First-principles data

| crystal | case | theory | ECN of Sn | average length of bonds to Sn [Å] | ECN of Zr | average length of bonds to Zr [Å] | ECN of O | average length of bonds to O [Å] |
|---|---|---|---|---|---|---|---|---|
| Sn-substituted Pca2₁ ZrO₂, 6.25% of cation sites | (111) film at +2% biaxial strain, one quasi-random Zr30Sn2O64 cell | r2SCAN+rVV10 | 5.9 | 2.090 | 6.5 | 2.150 | 3.3 | 2.146 |